Compound & Symmetry & Functional & Remark & Result \\
\hline
Sn$_{2}$BaO$_{3}$ & No. 15 & r2SCAN+SOC & - & thermopower of the undoped material at 600 K assuming DOS-proportional scattering 27 μV K⁻¹ \\
hexagonal ErIr3B2 & P6/mmm & HSE06 & - & thermopower of the undoped material at 300 K assuming DOS-proportional scattering -7 μV K⁻¹; thermopower of the undoped material at 600 K assuming DOS-proportional scattering -11 μV K⁻¹; thermopower of the undoped material at 900 K assuming DOS-proportional scattering -14 μV K⁻¹ \\
tetragonal perovskite TaSrO$_{2}$N & - & HSE06+SOC & - & thermopower of the undoped material at 900 K assuming DOS-proportional scattering 65 μV K⁻¹ \\
WRh$_{2}$O$_{6}$ & No. 136 & HSE06+SOC & - & thermopower of the undoped material at 600 K assuming DOS-proportional scattering -995 μV K⁻¹ \\
ZnCu$_{2}$GeSe$_{2}$S$_{2}$ & No. 42 & HSE06+SOC & - & thermopower of the undoped material at 600 K assuming DOS-proportional scattering -912 μV K⁻¹; thermopower of the undoped material at 900 K assuming DOS-proportional scattering -604 μV K⁻¹ \\
ZrOTe & No. 129 & r2SCAN+SOC & The undoped crystal's own electrons and holes change the coefficient by 10 μV/K or more up to 10¹⁸ per cm³ at 600 K and up to 10¹⁹ at 900 K, and the second set's often at heavier doping and lower temperature too. Those values hang on the gap, and on giving electrons and holes the same relaxation time. r2SCAN usually makes a gap too narrow. HSE06 gives these bands a gap of 1.04 eV & thermopower of the undoped material at 300 K assuming DOS-proportional scattering 1013 μV K⁻¹ \\
Sn$_{3}$Rh$_{9}$Y$_{3}$Si$_{2}$ & No. 189 & HSE06+SOC & - & thermopower of the undoped material at 300 K assuming DOS-proportional scattering 0 μV K⁻¹; thermopower of the undoped material at 600 K assuming DOS-proportional scattering 1 μV K⁻¹; thermopower of the undoped material at 900 K assuming DOS-proportional scattering 2 μV K⁻¹ \\
LaSiP$_{3}$ & No. 14 & HSE06+SOC & - & thermopower of the undoped material at 600 K assuming DOS-proportional scattering -971 μV K⁻¹ \\
Fe(C$_{4}$H$_{4}$N$_{8}$)(SCN)$_{2}$·2H$_{2}$O & No. 2 & r2SCAN+SOC & The undoped crystal's own electrons and holes change the coefficient by 10 μV/K or more up to 10¹⁹ per cm³ at 600 K and up to 10²⁰ at 900 K, and the second set's often at heavier doping and lower temperature too. Those values hang on the gap, and on giving electrons and holes the same relaxation time. r2SCAN usually makes a gap too narrow; The holes are so heavy that they may hop rather than move in bands, which the calculation assumes & thermopower of the undoped material at 300 K assuming DOS-proportional scattering -424 μV K⁻¹ \\
ordered Cd$_{0.25}$Zn$_{0.75}$O & No. 156 & r2SCAN+SOC & The undoped crystal's own electrons and holes change the coefficient by 10 μV/K or more up to 10¹⁸ per cm³ at 600 K and up to 10¹⁹ at 900 K, and the second set's often at heavier doping and lower temperature too. Those values, of which some even have their sign reversed, hang on the gap, and on giving electrons and holes the same relaxation time. r2SCAN usually makes a gap too narrow. HSE06 gives these bands a gap of 1.70 eV & thermopower of the undoped material at 300 K assuming DOS-proportional scattering -922 μV K⁻¹ \\
Bi$_{4}$Ba$_{8}$O$_{17}$ & No. 1 & r2SCAN+SOC & The undoped crystal's own electrons and holes change the coefficient by 10 μV/K or more up to 10¹⁸ per cm³ at 900 K, and the second set's often at heavier doping and lower temperature too. Those values hang on the gap, and on giving electrons and holes the same relaxation time. r2SCAN usually makes a gap too narrow. HSE06 gives these bands a gap of 1.60 eV & thermopower of the undoped material at 900 K assuming DOS-proportional scattering -4 μV K⁻¹ \\
CuZr$_{2}$Ge$_{4}$ & No. 63 & r2SCAN+SOC & The undoped crystal's own electrons and holes change the coefficient by 10 μV/K or more up to 10²¹ per cm³ at 300 K, up to 10²¹ at 600 K and up to 10²¹ at 900 K, and the second set's often at heavier doping and lower temperature too. Those values hang on the overlap, and on giving electrons and holes the same relaxation time & thermopower of the undoped material at 600 K assuming DOS-proportional scattering -20 μV K⁻¹; thermopower of the undoped material at 900 K assuming DOS-proportional scattering -23 μV K⁻¹ \\